Calculated properties

compound & symmetry & system & functional & result \\
\hline
CdSn2As2 & No. 166 & - & r2SCAN & electronic density of states near the Fermi level (within about 0.2 eV) 0.270 states/eV per atom \\
SrCrF5 & No. 15 & O incorporated on the F sublattice (site 3 of 3), 1 in 20 & r²SCAN+rVV10 & total spin moment m_s of the cell 11 μ_B; largest atomic spin magnetic moment 2.514 μ_B \\